- InGaZnO4 in the amorphous state, O atom (neighbours Ga at 1.82 Å (which has 4 O), Zn at 1.93 Å (4 O), In at 2.11 Å (5 O)), defect-free, quenched sample 4: HSE06 ΔSCF on r²SCAN geometries (remark: not checked against measurements; a learned potential made the glass) XPS chemical shift ΔEb of the O 1s level relative to its mean in the defect-free film -0.09 eV